r²SCAN run on HgRb2Ge [#63] finished: ρ = 4.96 g/cc, energy relative to the most stable decomposition products = 30 meV/atom, cohesive energy per atom = 1.69 eV atom⁻¹
r²SCAN run on BaPtSi3 [I4mm], (100) surface finished: WF = 3.55 eV
r²SCAN run on Mn2CoPd [Fm-3m] finished: formation energy per atom = -0.24 eV atom⁻¹
r²SCAN run on Tm3S2 [#164] (remark: 4f moments left out; the magnetic order is undecided) finished: magnetic moment = 0.09 Bohr magnetons per atom
r2SCAN+U run on Ti2O2Te [#139] finished: modulus of rigidity = 51 GPa, elastic modulus = 130 GPa
r²SCAN run on Ru3NbTa2 [#51] finished: cell volume per atom = 15.7 Å³ per atom
r2SCAN+rVV10 run on RhLaC2 [#76] finished: formation energy per atom = -0.45 eV atom⁻¹
Boltzmann equation in r2SCAN run on Fe2ScSmLi2H12 [#122], temperature: 300 finished: average κL (r2SCAN, 300 K) = 3.01 W/(m·K), worst-direction phonon thermal conductivity kph at 300 K (Boltzmann transport, r2SCAN) = 2.80 W/(m·K), κph anisotropy ratio (max/min, 300 K, r2SCAN-BTE) = 1.11, r2SCAN average phonon linewidth-to-frequency ratio at 300 K = 5.5 %
r²SCAN run on Ba6SrZr(BO3)6 [R-3] finished: bulk modulus = 70 GPa
r2SCAN+U run on PtNiO3 [#148] finished: bulk modulus = 203 GPa
r2SCAN+D4 run on IrSbTe [#198] finished: ρ = 11.06 g/cc [measured: density 11.2 g/cm³ (pyrite type, 298 K, ordered, X-ray density)]
r2SCAN+rVV10 run on Mg11Zn(NO3)2(OH)14F8 [P1] finished: cell volume per atom = 9.7 Å³ per atom